Simulation summary

ordered Zn0.25Hg0.75P2 (C2/m), +1.5% biaxial strain in the (100) plane; LAK (remark: doubtful: a label or description may not fit the structure that was computed); D(E) averaged from about 0.4 eV below to about 0.4 eV above E_F 0.127 states/eV per atom